First-principles data

DFT-LDA run on orthorhombic Mg2Cd2STe3 (Pmm2), Ga substitutional on Cd (next to 4 Te), 1 in every 8 substituted (remark: doubtful) finished: M_tot per cell = 0.499 Bohr magnetons, maximum local spin moment = 0.120 Bohr magnetons
PBE+D3 run on orthorhombic LiLa4AuO8 (Cmmm), neutral La-site vacancy (site 2 of 2), periodic cell with 28 atoms finished: M_tot per cell = 2.998 Bohr magnetons, maximum local spin moment = 0.469 Bohr magnetons
PBE+D3(BJ) run on hexagonal Al2SeS (P-6m2), neutral Al-site vacancy (next to 1 Al and 3 S), periodic cell with 32 atoms (remark: doubtful: the moment doesn't fit the electron count, so bands are partly filled on this k-mesh) finished: M_tot per cell = 0.556 Bohr magnetons, maximum local spin moment = 0.037 Bohr magnetons
PBE+U run on perovskite LaScO3, Ti substitutional on Sc, with 12.5% titanium finished: M_tot per cell = 1 Bohr magnetons, maximum local spin moment = 0.825 Bohr magnetons